{"compound": "Pt3Ni", "space_group": "P-6m2, hexagonal", "method": "DFT-r2SCAN", "states at the Fermi level [per eV per atom]": 0.88}
{"compound": "monoclinic CuO", "space_group": "C2/c", "measured": "ordered moment = 0.65 μB (for Cu)", "method": "DFT-HSE06", "spin moment of Cu [μB]": 0.70}
{"compound": "9R perovskite BaSiO3", "system": "Pr-for-Ba substitution, 6c site (0, 0, 0.21), most favorable growth conditions for this defect", "method": "r2SCAN with HSE06 band edges", "remark": "further charges may be stable", "formation energy with Fermi level at valence band top (charge +1) [eV]": -3.10}
{"compound": "Pd3V", "space_group": "Pmmn, orthorhombic", "method": "r2SCAN + spin-orbit coupling", "orbital moments (spins along [1 0 −0.20], V) [μB]": 0.020, "orbital moments (spins along [0.23 0 1], V) [μB]": 0.017}
{"compound": "Tl3PO4", "space_group": "P63, hexagonal", "method": "DFT-r2SCAN", "rms displacement along one axis at 298 K (Tl) [Å]": 0.153, "rms displacement along one axis at 298 K (P) [Å]": 0.120, "rms displacement along one axis at 298 K (O) [Å]": 0.157}
{"compound": "AlScTeO6", "space_group": "P-31c, trigonal", "system": "Sc antisite on the Al site, in the growth limit that most favours this defect", "method": "r2SCAN with HSE06 band edges", "remark": "further charges may be stable", "formation energy with Fermi level at valence band top (charge 0) [eV]": 0.96}
{"compound": "AuCa2SrBa", "space_group": "P4/mmm, tetragonal", "method": "DFT-r2SCAN", "field gradient Vzz (Ba) [×10²¹ V/m²]": -1.09, "quadrupole coupling size (Ba) [MHz]": 6.24, "highest NQR line (Ba) [MHz]": 3.12, "field gradient Vzz (Sr) [×10²¹ V/m²]": -9.39}
{"compound": "NbInO4", "space_group": "C2/m, monoclinic", "system": "Mg-for-In substitution, in the growth limit that most favours this defect", "method": "r2SCAN with HSE06 band edges", "formation energy with Fermi level in mid gap [eV]": 0.64}
{"compound": "AuSbO4", "space_group": "Cc, monoclinic", "method": "DFT-r2SCAN", "rms displacement at 298 K (O, a) [Å]": 0.071, "rms displacement at 298 K (O, b) [Å]": 0.097, "rms displacement at 298 K (O, c) [Å]": 0.085}
{"compound": "Rh2Ca3Ge3O12", "space_group": "Ia-3d, cubic", "system": "T = 300 K", "method": "DFT-r2SCAN", "lattice thermal conductivity [W/(m K)]": 8.5, "isotopically pure lattice thermal conductivity [W/(m K)]": 8.5, "lattice thermal conductivity in 100 nm grains [W/(m K)]": 5.2, "lattice thermal diffusivity [mm²/s]": 3.3, "isochoric heat capacity [MJ/(m³ K)]": 2.61, "heat capacity weighted anharmonic linewidth percent of frequency": 1.1}
{"compound": "AuCuLaSi2", "space_group": "I-4m2, tetragonal", "method": "DFT-r2SCAN", "field gradient Vzz (Au) [×10²¹ V/m²]": -11.6, "field gradient's asymmetry (Au)": 0.00, "quadrupole coupling size (Au) [MHz]": 153, "highest NQR line (Au) [MHz]": 76.7}
{"compound": "InxAl1−xP (x = 0.75)/GaP1−xSbx (x = 0.25) heterojunction, strained to GaAs (001)", "method": "HSE06 + spin-orbit coupling", "remark": "the electron barrier from the first layer into the second and hole barrier from the first layer into the second missed their lab checks", "electron barrier from the first layer into the second [eV]": 0.106}
{"compound": "CuIr4La2P3", "space_group": "P-4m2, tetragonal", "method": "DFT-r2SCAN", "field gradient's asymmetry (La)": 0.22}
{"compound": "RePaMnO6", "space_group": "P-31c, trigonal", "method": "DFT-r2SCAN", "spin wave stiffness [meV Å²]": 203, "exchange stiffness [pJ/m]": 2.1}
{"compound": "PdCuS4", "space_group": "P-1, triclinic", "method": "DFT-HSE06", "calculated band gap [eV]": 0.00}
{"compound": "MnNiCsCl6", "space_group": "C2, monoclinic", "method": "r2SCAN+U+rVV10 shifted to the HSE06 gap", "onset of direct absorption at 10 per μm [eV]": 2.68}
{"compound": "rock-salt MnSe", "method": "r2SCAN + spin-orbit coupling", "orbital moments (spins along [1 1 −1], Mn) [μB]": 0.013, "orbital moments (spins along [1 −1 0], Mn) [μB]": 0.013}
{"compound": "AuNiLaCa", "space_group": "Amm2, orthorhombic", "method": "DFT-r2SCAN", "field gradient Vzz (La) [×10²¹ V/m²]": -3.13, "field gradient's asymmetry (La)": 0.88}
{"compound": "MnCuBaSe3", "space_group": "Cmcm, orthorhombic", "method": "r2SCAN + spin-orbit coupling", "magnetic anisotropy constant [MJ/m³]": 0.39, "magnetic anisotropy energy [meV per magnetic atom]": 0.34, "magnetic anisotropy field [T]": 2.9, "magnetic hardness parameter": 2.09, "bound on the energy product [kJ/m³]": 22}
{"compound": "Pt2CaB2C", "space_group": "I4/mmm, tetragonal", "method": "DFT-r2SCAN", "field gradient Vzz (Pt) [×10²¹ V/m²]": 31.2, "field gradient's asymmetry (Pt)": 0.00}
{"compound": "Cu2ZnGeSe2S2", "space_group": "Fmm2", "method": "DFT-r2SCAN", "rms displacement at 298 K (S, a) [Å]": 0.090, "rms displacement at 298 K (S, b) [Å]": 0.096, "rms displacement at 298 K (S, c) [Å]": 0.092}
{"compound": "wilkmanite (Ni3Se4)", "space_group": "C2/m", "method": "DFT-r2SCAN", "Curie Weiss temperature [K]": -249, "spin wave stiffness [meV Å²]": 4900, "exchange stiffness [pJ/m]": 6.8}
{"compound": "Ba5Sb2P", "space_group": "Pnma, orthorhombic", "method": "r2SCAN+rVV10", "volume [Å³ per atom]": 39.8}
{"compound": "trigonal Nd2O2Se(0001) on monoclinic BiSe2(10-1)", "method": "r2SCAN+rVV10 with HSE06 band edges", "remark": "4f levels left out", "valence offset (film less substrate) [eV]": 0.16, "conduction offset (film less substrate) [eV]": 2.44}